First-principles data

At the PBE+D3(BJ) level, PtS2Se2Ta in No. 164 (+1% biaxial strain in the (0001) plane, other dimensions held) shows a density of states within about 0.2 eV of the Fermi level of 0.346 states/eV per atom, an energy relative to the unstrained cell of 2.408 meV/atom and a mean in-plane stress, positive in tension of 2.029 GPa.

According to BLYP, cobalt indium antimonide (Co2InSb) in No. 4 (remark: doubtful: it includes the strain energy of another functional's geometry) has an energy of formation of 0.37 eV per atom.

According to WC, GeSiTaTi in No. 47 (+2.25% biaxial strain in the (001) plane) has a calculated band gap of 0.00 eV.

At the r2SCAN+D3(BJ) level, ScCl in R-3m (on the lattice of YCl) shows a mean distance to the nearest neighbour of 2.623 Å and a mean distance from the Sc site to its 3 nearest neighbours of 2.623 Å.